DFT results

Calculations on TiNbCSi in Pmm2 with DFT-PBEsol yield a bulk elastic modulus of 175 GPa.

Calculations on Sc2IrAg in P4/mmm with MACE-MPA-0 (machine-learned potential) yield a bulk elastic modulus of 107 GPa.